Computed values

* m-O₂Zr, Sr atom occupying a Zr lattice site next to a F atom occupying an O lattice site (SrZr–FO), charge 0, spin 1/2, on the O site with 3 Zr at a mean 2.09 Å, about C1 symmetry, nucleus: Zr with 7 O at 1.99 to 2.37 Å, 2.12 Å from the atom with the most spin: HSE06 hybrid DFT (remark: this charge is never the stable one) CQ(⁹¹Zr) -44.7 MHz, electric field gradient asymmetry parameter 0.05, net unpaired spin inside the atomic Voronoi polyhedron -0.014 electrons, s contribution to the site's PAW-sphere spin magnetisation -0.003 electrons, d-orbital spin population in the atom's PAW sphere -0.011 electrons